Computed values

| Compound | Symmetry | Case | Method | Remark | Result |
|---|---|---|---|---|---|
| trigonal Sn₃Ge₄C | P3m1, trigonal | neutral vacancy on the C sublattice (V_C), supercell of 32 atoms | HSE12s | - | electronic DOS in a window of about ±0.4 eV centered on the Fermi energy 0.187 states/eV per atom |
| La3YSc2O6 | C2/m | - | mBEEF | - | electronic DOS in a window of about ±0.4 eV centered on the Fermi energy 0.333 states/eV per atom |
| orthorhombic Li₃Zn₅Ag₆ | Amm2, orthorhombic | - | r2SCAN | - | electronic DOS in a window of about ±0.4 eV centered on the Fermi energy 0.273 states/eV per atom; excess enthalpy over a mechanical mixture of I4/mmm Li₄Ag₃ and I4/mmm Zn₄Ag₃ -48.08 meV per atom |
| tetragonal LaAu₄Ag₂ | I4/mmm, tetragonal | substitutional Pb impurity at the Ag site (Pb_Ag), 25% Pb-doped | PBEsol | - | electronic DOS in a window of about ±0.4 eV centered on the Fermi energy 0.412 states/eV per atom |
| NiZnAs | F-43m | Mg substituting for Zn, 1 in 8 | LDA | - | electronic DOS in a window of about ±0.4 eV centered on the Fermi energy 0.427 states/eV per atom |
| triclinic Zr₂TaSe₅Te | P1, triclinic | neutral interstitial Ta (Taᵢ), supercell of 36 atoms | HISS | - | electronic DOS in a window of about ±0.4 eV centered on the Fermi energy 0.298 states/eV per atom |
| rhombohedral Sb | R-3m | Au substituting for Sb, 3.12% Au | r2SCAN+SOC | - | electronic DOS in a window of about ±0.4 eV centered on the Fermi energy 0.276 states/eV per atom |
| tetragonal Zr₂IrNi₃Si₄ | P4̄m2, tetragonal | substitutional Hf impurity at the Zr site (Hf_Zr), 1 of 8 replaced | r2SCAN | - | electronic DOS in a window of about ±0.4 eV centered on the Fermi energy 0.382 states/eV per atom |
| cubic MoIr₇ | Fm3̄m, cubic | neutral vacancy on the Ir sublattice (V_Ir) (next to 10 Ir and 2 Mo), supercell of 32 atoms | PBEsol | - | electronic DOS in a window of about ±0.4 eV centered on the Fermi energy 0.822 states/eV per atom |
| monoclinic Sc₆SiAs₂Se₃ | C2/m, monoclinic | neutral vacancy on the Se sublattice (V_Se) (site 2 of 2), supercell of 36 atoms | HSE06 | - | electronic DOS in a window of about ±0.4 eV centered on the Fermi energy 0.284 states/eV per atom |
| Y3Al2 | P4/mbm | - | vdW-DF2 | - | electronic DOS in a window of about ±0.4 eV centered on the Fermi energy 1.258 states/eV per atom |
| orthorhombic Zr₅Si₂As | Fmmm, orthorhombic | - | OFR2 | - | electronic DOS in a window of about ±0.4 eV centered on the Fermi energy 0.830 states/eV per atom |
| monoclinic Sr₃MgIn | C2/c, monoclinic | substitutional Sn impurity at the In site (Sn_In), 1 of 6 replaced | HSE06 | - | electronic DOS in a window of about ±0.4 eV centered on the Fermi energy 0.559 states/eV per atom |
| cubic MgScIrNi | F4̄3m, cubic | substitutional Fe impurity at the Ir site (Fe_Ir), 1 of 8 replaced | PBEsol | - | electronic DOS in a window of about ±0.4 eV centered on the Fermi energy 0.522 states/eV per atom |
| tetragonal MgGa₃ | I4/mmm, tetragonal | substitutional Li impurity at the Ga site (Li_Ga) (site 1 of 2), 16.7% Li-doped | r2SCAN | - | electronic DOS in a window of about ±0.4 eV centered on the Fermi energy 0.331 states/eV per atom |
| D03 triiron aluminide | - | substitutional Co impurity at the Fe site (Co_Fe) (next to 8 Fe), 1 of 24 replaced | r2SCAN+rVV10 | - | electronic DOS in a window of about ±0.4 eV centered on the Fermi energy 0.753 states/eV per atom; spin polarization near E_F -54.47 %; M_tot per cell 58.89 μB; maximum local spin moment 2.703 μB |
| TiMo3STe7 | Pm | Cl substituting for Te (site 1 of 7), 1 in 14 | HSE06 | - | electronic DOS in a window of about ±0.4 eV centered on the Fermi energy 0.412 states/eV per atom |
| triclinic W₃CrB₄ | P1, triclinic | substitutional Se impurity at the B site (Se_B) (site 4 of 4), 1 of 16 replaced | HSE06 | - | electronic DOS in a window of about ±0.4 eV centered on the Fermi energy 0.322 states/eV per atom |
| SrZn2 | P63/mmc | Cd substituting for Zn (6-fold site), 1 in 24 | HSE12 | - | electronic DOS in a window of about ±0.4 eV centered on the Fermi energy 0.399 states/eV per atom |
| triclinic TiCrCo₁₀ | P1, triclinic | - | r2SCAN | doubtful | electronic DOS in a window of about ±0.4 eV centered on the Fermi energy 1.027 states/eV per atom; spin polarization near E_F -41.14 %; maximum local spin moment 1.683 μB |
| Ag2ZnGeTe4 | I-42m | - | r2SCAN | - | electronic DOS in a window of about ±0.4 eV centered on the Fermi energy 0.148 states/eV per atom |
| trigonal Mo₃VS₆Se₂ | P3m1, trigonal | neutral vacancy on the S sublattice (v_S) (site 3 of 6), supercell of 36 atoms | HSE06+D3(BJ) | - | electronic DOS in a window of about ±0.4 eV centered on the Fermi energy 0.076 states/eV per atom; spin polarization near E_F 18.62 %; M_tot per cell 3.099 μB; maximum local spin moment 1.124 μB |
| tetragonal NbRu₃Ge₂ | P4/mmm, tetragonal | - | LDA | - | electronic DOS in a window of about ±0.4 eV centered on the Fermi energy 0.583 states/eV per atom |
| monoclinic Y₃GeTe₂ | C2/m, monoclinic | substitutional Sc impurity at the Y site (Sc_Y) (site 2 of 2), 1 of 18 replaced | rev-vdW-DF2 | - | electronic DOS in a window of about ±0.4 eV centered on the Fermi energy 0.341 states/eV per atom |
| La8Bi2AsP3Te2 | C2/m | - | r2SCAN+SOC | - | electronic DOS in a window of about ±0.4 eV centered on the Fermi energy 0.343 states/eV per atom |
| rhombohedral MgCu₅ | R32, rhombohedral | neutral vacancy on the Cu sublattice (V_Cu) (next to 10 Cu and 2 Mg), supercell of 24 atoms | HSE06 | - | electronic DOS in a window of about ±0.4 eV centered on the Fermi energy 0.259 states/eV per atom |
| Ca3Mg7Ag4 | C2/m | Pb substituting for Mg (site 4 of 4), 1 in 21 | MS1 | - | electronic DOS in a window of about ±0.4 eV centered on the Fermi energy 0.493 states/eV per atom |
| orthorhombic LaPtAuGa₂ | Cmme, orthorhombic | substitutional Ni impurity at the Pt site (Ni_Pt), 1 of 6 replaced | r2SCAN | - | electronic DOS in a window of about ±0.4 eV centered on the Fermi energy 0.555 states/eV per atom |
| WB | C2/c | Ir substituting for W, 1 in 14 | r2SCAN | - | electronic DOS in a window of about ±0.4 eV centered on the Fermi energy 0.364 states/eV per atom |
| trigonal Ni₂In₂Bi | P3m1, trigonal | neutral Ni on the Bi site (Ni_Bi), supercell of 30 atoms | r2SCAN | - | electronic DOS in a window of about ±0.4 eV centered on the Fermi energy 0.480 states/eV per atom |
| tetragonal ScMnAsO | P4/nmm, tetragonal | neutral interstitial Sc (Scᵢ), supercell of 32 atoms | r2SCAN | - | electronic DOS in a window of about ±0.4 eV centered on the Fermi energy 0.458 states/eV per atom; spin polarization near E_F 2.33 %; maximum local spin moment 3.557 μB |
| trigonal LaNi₃GaB | P3̄1m, trigonal | neutral vacancy on the La sublattice (V_La) (next to 6 B, 2 La and 12 Ni), supercell of 36 atoms | HSE06 | - | electronic DOS in a window of about ±0.4 eV centered on the Fermi energy 0.336 states/eV per atom |